[GGA-PBEsol] PtSnS(100) (Pca21, #29), 12.2 Å slab: ionization energy = 4.73 eV
[r²SCAN] wurtzite cadmium(II) telluride(10-10), 11.9 Å slab: ionization energy = 5.54 eV; vs measured: CdTe (F-43m): ionisation energy 5.9 eV (photoemission threshold)
[r²SCAN] Cd5S2Se3(100) (Imm2, #44), 8.5 Å slab: ionization energy = 6.10 eV
[HSE] CoSb2O3Br2, free-standing 2D crystal (remark: not the ground state): ionization energy = 6.94 eV
[r2SCAN+D4] Ga2Al2P3As(11-20) (P3m1, #156), 9.7 Å slab: ionization energy = 5.75 eV
[PBEsol+D3] Al6AsSb5 (C2), (100) surface, 12.9 Å film: ionization energy = 4.85 eV
[HISS+SOC] Zr2TiO6(100) (P42/mnm, #136), 9.5 Å slab: ionization energy = 9.29 eV
[MS-PBEl] GaAl3BAs5(11-20) (R3m, #160), 7.8 Å slab: ionization energy = 5.22 eV
[r2SCAN+D3(BJ)] Rb2AsOF5(100) (I4mm, #107), 5.9 Å slab: ionization energy = 6.46 eV
[r2SCAN+D3(BJ)] SrCu2Se2(11-20) (P-3m1, #164), 10.3 Å slab: ionization energy = 3.70 eV
[GGA-PBEsol] Cd3Se2Te(010) (Fdd2, #43), 13.2 Å slab: ionization energy = 5.52 eV
[HISS] Sr4CaS5 (I4/mmm), (100) surface, 8.4 Å film: ionization energy = 5.13 eV
[vdW-DF-C09] HfZrSSe3, neutral Zr vacancy in a sheet, supercell size: 48 atoms: ionization energy = 6.07 eV
[mBEEF] HgZnTe2(100) (Pmn21, #31), 6.6 Å slab: ionization energy = 5.45 eV
[DFT-LDA] Mg2CdZnO4(11-20) (P3m1, #156), 6.7 Å slab: ionization energy = 5.87 eV
[SCAN] InAl4As3Sb2(100) (Imm2, #44), 8.4 Å slab: ionization energy = 5.05 eV